DFT results

Task: estimate the HSE06 result for an O vacancy near the interface of orthorhombic HfO2(100) on amorphous SiO2 (in o-HfO2, 0.3 Å away from interface 1) (remark: one site in one model; this method missed its lab check).
Answer: E_t − E_V (+2/0, o-HfO2) 3.77 eV, E_t − E_V (0/-1, o-HfO2) 5.04 eV and E_t − E_V (-1/-2, o-HfO2) 5.13 eV